First-principles data

normal As-As bond with an extra H atom near the Al2O3/GaAs(001) interface with As termination, 1.0 Å into the GaAs from interface 1, the upper As-terminated (001) face of GaAs against Al2O3 by HISS (remark: one site in one model; shallow levels aren't counted; includes a wider rearrangement of the stack) => stable charge with the Fermi level at the VBM of GaAs 1 e, stable charge with the Fermi level at the CBM of GaAs -1 e